DFT results

PBEsol on HSE06 geometries gives Cl on O's site next to La on Zr's site in monoclinic ZrO2 in P21/c (charge +1, spin 1/2, on the O site with 3 Zr at a mean 2.09 Å, about C1 symmetry, nucleus: Zr with 6 O at 2.03 to 2.32 Å and 1 Cl at 2.49 Å, 2.32 Å from the atom with the most spin) (remark: this charge is never the stable one) a quadrupole interaction constant eQV_zz/h for zirconium-91 of 59.7 MHz and a spin density integrated over the atom's Voronoi cell of -0.006 electrons.

r²SCAN on HSE06 geometries gives interstitial H complexed with a W-on-Hf substitution in HfZrO4 in Pc, no. 7 (polar orthorhombic phase, Hf and Zr in alternate (001) planes, charge -1, spin 1, about C1 symmetry, nucleus: Zr with 7 O at 2.04 to 2.26 Å, 3.41 Å from the atom with the most spin) (remark: not checked against measurements) a quadrupole interaction constant eQV_zz/h for zirconium-91 of 22.3 MHz.